formula	system	method	remark	stable charge with the Fermi level at the VBM of Ge [e]	stable charge with the Fermi level at the CBM of Ge [e]
interstitial H near the interface of Al2O3 on Ge(001)	0.5 Å into the amorphous Al2O3 from interface 2, the lower (001) face of Ge against Al2O3, bonded to 1 O at charge +1, bonded to 1 O at charge -1	TASK	one site in one model; shallow levels aren't counted; the H stays a proton, with its electrons on the stack's own atoms	1	-1